Computed values

Q: What does TASK give for full-Heusler Fe2NbAl in Fm-3m?
A: The calculated E_g^dir − E_g (TASK) is 0.00 eV.

Q: What does DFT (r2SCAN) give for the (101) surface of NbPt2 in Immm?
A: The surface energy is 2.0 J/m^2.

Q: What does r2SCAN+rVV10 give for Sr5PbB2N4 in I4/mmm, #139?
A: The magnetization M is 0.0 μB/atom.

Task: estimate the DFT (r2SCAN) result for TiVAl2 in I4/mmm.
Answer: incompressibility 115 GPa